tetragonal La₂SnTe (I4₁/amd)
functional: r²SCAN+rVV10
volume per atom: 34.8 Å^3/atom

orthorhombic Mn₆Co₅In (Cmmm)
functional: r²SCAN
volume per atom: 12.9 Å^3/atom

orthorhombic PdSnSe₂ (Pbcm)
functional: r²SCAN
volume per atom: 22.8 Å^3/atom

triclinic Ba₇CaAs₁₆S₃₂ (P1)
functional: HSEsol
volume per atom: 26.0 Å^3/atom